Calculated properties

Formula, Symmetry, System, Theory, Theoretical VBM–CBM gap [eV]
FePt4Zn, P4/mmm, "(110) surface plane, 7.7 Å film", DFT-HSE06, 0.0